Simulation summary

Formula & Functional & Shortest Ti-N distance (adsorbate Ti, surface N) [angstrom] & d_min(Ti_ads-Ti_surf) [angstrom] & Shortest C-Ti distance (adsorbate C, surface Ti) [angstrom] & Shortest Cl-Ti distance (adsorbate Cl, surface Ti) [angstrom] & Intra-adsorbate Ti–C bond length [angstrom] & Maximum C-H bond length within the adsorbate [angstrom] \\
\hline
Ti(CH3)Cl3 on the mixed nitrogen/titanium-terminated TiN (100) surface & rev-vdW-DF2 & 1.93 & 2.92 & 2.43 & 2.51 & 2.23 & 1.12 \\